DFT results

Q: What does DFT (r2SCAN) give for oxygen vacancy (V_O) in amorphous InGaZnO4 quenched at 3 K/ps (independent structural model 7 with 168 atoms) (remark: a learned potential made the glass; not checked against measurements; the highest saddle's energy is only estimated)?
A: The long-range migration barrier from the lowest-energy site, charge state +2 is 1.26 eV.